First-principles data

formula & symmetry & system & method & remark & average phonon-defect scattering rate at 0.5 THz [ns⁻¹] & average phonon-defect scattering rate at 1 THz [ns⁻¹] & average phonon-defect scattering rate at 1.5 THz [ns⁻¹] & average phonon-defect scattering rate at 2 THz [ns⁻¹] & average phonon-defect scattering rate at 3 THz [ns⁻¹] & average phonon-defect scattering rate at 4 THz [ns⁻¹] \\
\hline
bixbyite In2O3 & Ia-3, no. 206 & F interstitial defect, charge -1, defect conc. 1E20 cm-3, w/o free-carrier scattering & r2SCAN + T-matrix and Boltzmann transport & this method missed its lab check on dopants that give free carriers; the defect's scattering is probably a little low & 0.031 & 0.40 & 1.7 & 4.9 & 22 & 32 \\